DFT results

DFT (r2SCAN) run on RhSi (P2₁3, No. 198), free-standing wire, 1.06 nm across and running along [100],, 32 atoms per unit cell, composition Rh₁₆Si₁₆ finished: average change in bond distances from the unrelaxed bulk cut to the optimized geometry = -1.4 %, maximum wire width measured from nucleus to nucleus = 9.5 Å
DFT (r2SCAN) run on TaP (I4₁md, No. 109), free-standing wire, 0.78 nm across and running along [100],, 10 atoms per unit cell, composition Ta₅P₅ finished: average change in bond distances from the unrelaxed bulk cut to the optimized geometry = -0.3 %, maximum wire width measured from nucleus to nucleus = 7.3 Å